Task: estimate the r2SCAN on r2SCAN+rVV10 geometries result for a surface Ru atom (bonded to 9 Ru, and to Cl of the adsorbate; 1.2 Å below the adsorbate-free surface's top heavy atom; one of 4 alike) beside reacted SnCl4 (split into Cl3Sn (on O and Ru) and Cl (on Ru)) on Ru(0001) slab with an ordered (2×2) overlayer of O adatoms in threefold hcp positions (¼ monolayer) (surface concentration Γ = 0.99 nm⁻²) (remark: other products may be lower).
Answer: atoms-in-molecules (AIM) charge on Ru in the ground state 0.13 e, Bader charge on core-ionised Ru, counting the hole's positive charge -0.17 e and spread of initial-state Ru 3d5/2 binding-energy shifts over like sites (maximum minus minimum) 0.06 eV

Q: What does r2SCAN on r2SCAN+rVV10 geometries give for a surface Ru atom (bonded to 6 Al and 4 Ru, and to 2 C of the adsorbate; 0.2 Å above the adsorbate-free surface's top heavy atom) beside intact adsorbed C2H4 on bare (110) face of RuAl (surface concentration Γ = 1.00 nm⁻²)?
A: The atoms-in-molecules (AIM) charge on Ru in the ground state is -1.32 e and the Bader charge on core-ionised Ru, counting the hole's positive charge is -1.27 e.